Formula & Symmetry & System & Method & Remark & Result & experimental value \\
\hline
SnCdTe2 & R-3m & - & optB86b-vdW & - & D(E) averaged from about 0.2 eV below to about 0.2 eV above E$_{F}$ 0.259 states/eV per atom; mean magnitude of the group velocity on the Fermi surface 5.774 10⁵ m/s & - \\
ordered Cs$_{0.5}$Rb$_{0.5}$O & Imm2, #44 & neutral Rb$_{i}$ defect, 32-atom supercell & GGA-PBEsol & - & largest displacement magnitude among host-lattice atoms 0.495 Å & - \\
WC-type tantalum(III) nitride & - & - & r²SCAN & - & length of lattice vector a 2.940 Å; c-axis lattice parameter 2.889 Å; ρ 14.97 g/cm^3; ⟨d$_{NN}$⟩ 2.229 Å; mean nearest-neighbour (NN) distance of tantalum for a coordination number of 6 2.229 Å & a = 2.933, c = 2.864 Å (WC type, formed under pressure); TaN (phase not stated): density 13.7 g/cm³ (bulk) \\
Cu2Sb & P4/nmm & (001) surface, 18.5 Å film & GGA-PBEsol & doubtful: it includes the strain energy of another functional's geometry & E$_{surf}$ 0.78 J m⁻² & - \\
NbWSSe3 & P3m1 & neutral W vacancy, 24-atom cell, from the pure elements & GGA-PBEsol & doubtful: it includes the strain energy of another functional's geometry & formation energy 4.57 eV & - \\
Mg$_{2}$ZnO$_{3}$(100) surface & P2$_{1}$/m, #11 & 5.1 Å thick film & PBEsol+D3(BJ) & doubtful: it includes the strain energy of another functional's geometry & E$_{surf}$ 3.42 J m⁻² & - \\
ZrSnSe$_{4}$ & - & Sb$_{Sn}$ defect in a sheet, 1-in-6 replacement & GGA-PBE & doubtful: it includes the strain energy of another functional's geometry & energy of substitution 0.19 eV & - \\
Hf$_{2}$O$_{2}$STe & P2$_{1}$, #4 & - & DFT-LDA & - & mean nearest-neighbour (NN) distance of hafnium for a coordination number of 3 2.088 Å & - \\
AgAsO2 & C2 & (001) surface, 18.9 Å film & PBE0@PBE & - & VBM depth below vacuum 6.47 eV & - \\
fcc elemental sodium & - & - & GGA-PBEsol & - & D(E) averaged from about 0.4 eV below to about 0.4 eV above E$_{F}$ 0.501 states/eV per atom & - \\
ordered InTe$_{0.5}$Se$_{0.5}$ & Cm, #8 & two-dimensional structure, 1 monolayer & PBE+D3(BJ) & doubtful & conduction band minimum below the vacuum level 4.13 eV & - \\
A-type yttrium sesquioxide(11$\bar{2}$0) surface & P$\bar{3}$m1, #164 & 3.6 Å thick film & GGA-PBEsol & - & conduction band minimum below the vacuum level 1.75 eV & Y2O3 (Ia-3): electron affinity 1.84 eV \\
Bi4Sb2Te9 & P-1 & Sn substituting for Sb, 1 in 4 & vdW-DF-cx & - & calculated max. energy gap near E$_{F}$ 0.256 eV; calculated energy separation between the highest filled and lowest empty states 0.000 eV & - \\
Ga2Al2N3As & P3m1 & Zn substituting for Ga (4-fold site), 1 in 8 & GGA-PBE & - & length of lattice vector a 3.336 Å; c-axis lattice parameter 11.36 Å; average bond length at the dopant site (4 nearest neighbors) 2.081 Å; change in cell volume per atom -0.802 % & - \\
GaSe & - & sheet & HSE06@PBE & - & VBM depth below vacuum 6.14 eV & - \\
β-tridymite SiO2 & P63/mmc & - & HSE & - & calculated band gap 7.11 eV & SiO2 (amorphous, fused silica): band gap 9.0 eV (298 K) \\
Fe$_{2}$Pt$_{3}$Ni$_{3}$ & P4mm, #99 & - & EAM (force field) & - & G$_{H}$ 53.24 GPa; E$_{Hill}$ 145.9 GPa; elastic constant C$_{11}$ 264.8 GPa; elastic constant C$_{12}$ 154.9 GPa; elastic constant C$_{13}$ 174.8 GPa; elastic constant C$_{33}$ 184.3 GPa & - \\
Mo3WSi8 & Immm & - & GGA-PBE & - & formation energy -0.45 eV atom⁻¹ & - \\
Fe6Co5Ni & Cmmm & (010) surface, 5.9 Å film & r²SCAN & - & electron work function 4.90 eV & - \\
Co$_{3}$Fe & Pm$\bar{3}$m, #221 & neutral Vac$_{Fe}$ defect, 32-atom supercell & GGA-PBEsol & - & mean outward displacement of first-shell atoms from the defect site -0.052 Å; largest displacement magnitude among host-lattice atoms 0.052 Å & - \\
PtNi$_{2}$Cu$_{2}$Al$_{5}$ & P3m1, #156 & - & DFT-LDA & - & D(E) averaged from about 0.2 eV below to about 0.2 eV above E$_{F}$ 0.318 states/eV per atom; G$_{H}$ 68.40 GPa; E$_{Hill}$ 177.3 GPa; elastic constant C$_{11}$ 237.7 GPa; elastic constant C$_{12}$ 107.3 GPa; elastic constant C$_{13}$ 92.26 GPa & - \\
Na3As-type Rb3As & P63/mmc & (0001) surface, 10.9 Å film & GGA-PBE & - & ⟨d$_{NN}$⟩ 3.627 Å; distance between the top and bottom atomic planes of the slab 9.253 Å; minimum interatomic distance 3.565 Å & - \\
HfSSe & P2/m, #10 & - & r²SCAN+D3(BJ) & - & hole effective mass (harmonic mean over directions) 0.295 m_e & - \\
Si$_{2}$CGe & Pmn2$_{1}$, #31 & neutral Ge$_{C}$ defect, relative to the pure elements, supercell of 32 atoms & r²SCAN+D3(BJ) & doubtful: it includes the strain energy of another functional's geometry & formation energy 0.24 eV & - \\